First-principles data

According to r2SCAN+rVV10, tantalum niobium carbide (TaNbC2) [No. 141] (remark: doubtful: it includes the strain energy of another functional's geometry) has an E_f of -0.72 eV atom⁻¹.